DFT results

Task: estimate the HSE06 hybrid DFT result for Bi3AsTe3S3 in Cm.
Answer: calculated electronic band gap 0.62 eV

Q: What does r2SCAN+U give for Ca2TiWO6 in P21/c, no. 14?
A: The calculated electronic band gap is 0.92 eV.